First-principles data

r²SCAN with HSE06 band edges gives Al on Sn's site in TiSnO4 in Cm (site 2a at 0.68 0 0.15) a transition level above valence band (0/-1) of 0.58 eV and a transition level below conduction band (0/-1) of 3.09 eV.
DFT-HSE06 gives a pair made of substitutional Zn on the Ga site and a Ga interstitial in β-gallium oxide (remark: at or just beyond a band edge in HSE06) a transition level above valence band (+2/0) of 4.30 eV and a transition level below conduction band (+2/0) of -0.12 eV.
DFT-HSE06 gives substitutional N on the O site in rhombohedral Ba₃O₉Sc₄ in R3̄m (18h site at (0.16, 0.84, 0.78)) (remark: further charges may be stable) a transition level above valence band (+2/+1) of 1.34 eV, a transition level below conduction band (+2/+1) of 3.62 eV, a transition level above valence band (+1/-1) of 2.02 eV and a transition level below conduction band (+1/-1) of 2.93 eV.
r²SCAN with HSE06 band edges predicts that substitutional N on the O site in tetragonal KNaO₅SmTa in P4/nmm (2c site (0.25, 0.25, 0.96)) (remark: 4f levels left out) has a transition level above valence band (0/-1) of 1.86 eV and a transition level below conduction band (0/-1) of 3.21 eV.
r²SCAN+rVV10 with HSE06 band edges gives a Sb interstitial in monoclinic SbSe₃Y in P2₁/m (remark: further charges may be stable) a transition level above valence band (+3/0) of 0.67 eV, a transition level below conduction band (+3/0) of 0.67 eV, a transition level above valence band (0/-1) of 0.89 eV and a transition level below conduction band (0/-1) of 0.44 eV.
r²SCAN with HSE06 band edges gives Mg on Li's site in hexagonal Li3P in P63/mmc (site 4f at 1/3 2/3 0.58) a transition level above valence band (+1/0) of 1.27 eV and a transition level below conduction band (+1/0) of 0.04 eV.
r²SCAN+rVV10 with HSE06 band edges predicts that In vacancy in In7AlAs8 in F-43m (site 4a at 0 0 0) (remark: further charges may be stable) has a transition level above valence band (+1/-2) of 0.60 eV, a transition level below conduction band (+1/-2) of 0.09 eV, a transition level above valence band (-2/-3) of 0.61 eV and a transition level below conduction band (-2/-3) of 0.08 eV.
r²SCAN with HSE06 band edges gives substitutional Mn on the Sc site in trigonal AgS₂Sc in P3̄m1 a transition level above valence band (+1/0) of 0.47 eV and a transition level below conduction band (+1/0) of 1.46 eV.
DFT-HSE06 gives a Sr interstitial in orthorhombic distrontium silicide a transition level above valence band (+2/+1) of 0.79 eV, a transition level below conduction band (+2/+1) of 0.03 eV, a transition level above valence band (+1/0) of 0.82 eV and a transition level below conduction band (+1/0) of 0.00 eV.
DD-RSH-CAM predicts that a missing O atom in triclinic B₁₀O₂₁Pb₆ in P1̄ (2i site at (0.35, 0.42, 0.2)) (remark: further charges may be stable) has a transition level above valence band (+2/0) of 4.06 eV and a transition level below conduction band (+2/0) of 1.46 eV.
DFT-HSE06 predicts that substitutional Ga on the Ge site in triclinic Ge₄S₃Se in P1̄ (2i site at (0.38, 0.25, 0.88)) (remark: further charges may be stable) has a transition level above valence band (+1/-1) of 0.56 eV and a transition level below conduction band (+1/-1) of 1.09 eV.
DD-RSH-CAM gives interstitial H in HgCd7Te8 in F-43m a transition level above valence band (+1/-1) of 1.37 eV and a transition level below conduction band (+1/-1) of 0.27 eV.